Calculated properties

At the LAK on r²SCAN geometries level, an O atom (neighbours In at 2.08 Å (which has 5 O), In at 2.12 Å (5 O), In at 2.15 Å (6 O); 3.88 Å from the defect) at an O vacancy (charge 0; the missing O was bonded to 3 In; nearest metals In at 1.6 Å, In at 1.7 Å, In at 2.0 Å and In at 3.8 Å) in amorphous In-Zn-O with In:Zn = 5:1 (remark: such values missed their lab check; a learned potential made the glass; the sign means little, as η is near 1) shows an oxygen-17 quadrupolar coupling C_Q of -2.40 MHz and a ηQ of 0.75.
At the PBEsol ΔSCF on r²SCAN+rVV10 geometries level, a B atom (in BH2; bonded to 2 H, and to 4 Ta of the surface) of the adsorbed product of the step BH3 → BH2* + H* on pristine Ta(110) (surface coverage 0.81 nm⁻²) (remark: its lab check passed, but had no case like this; the product may have lower forms) shows a binding energy of the B 1s photoemission line (zero at the Fermi level, calibrated using one measured line) of 188.04 eV.
At the transition-state theory on r²SCAN+rVV10 level, the reaction SiH4(g) + H* → SiH3* + H2(g) (exchange with a surface group; the molecule's Si atom gives one of its own H atoms to the leaving group, and takes the surface's) at a surface Si atom on 3C-SiC(001) 2×1 covered by H (A = 1.52 nm² per surface cell) (remark: not checked against measurements) shows a log10(rate/s⁻¹) per free site from the gas at 1 Torr, 1100 °C of -2.2, a log10(rate/s⁻¹) per free site from the gas at 1 Torr, 1350 °C of -0.8 and a log10(rate/s⁻¹) per free site from the gas at 1 Torr, 1600 °C of 0.2.
According to HSE, a C_O-Y_Zr pair in monoclinic O2Zr (charge +2, spin 1/2, on the O site with 3 Zr at a mean 2.09 Å, about C1 symmetry, nucleus: Zr with 7 O at 2.10 to 2.23 Å, 2.93 Å from the atom with the most spin) has an e²qQ/h (⁹¹Zr) of 21.6 MHz, a quadrupolar asymmetry parameter ηQ of 0.47, a local spin population from Voronoi analysis of 0.011 electrons, a s contribution to the site's PAW-sphere spin magnetisation of 0.002 electrons, a p-orbital spin population in the atom's PAW sphere of 0.001 electrons and a d-projected spin magnetization within the atom's PAW sphere of 0.007 electrons.